First-principles data

ωB97M-V/SMD//B3LYP-D4 with no outer waters gives aqueous [Cu(C4H4O4)(H2O)5] (octahedral, doublet, ligand bound by 1 carboxyl O; ligand, in any protonation state: succinate) a Cu–ligand Wiberg bond order (carboxyl O donor) of 0.24, a smallest Cu–O(water) Wiberg bond index (WBI) of 0.06 and a maximum Cu–OH₂ Wiberg bond index of 0.18.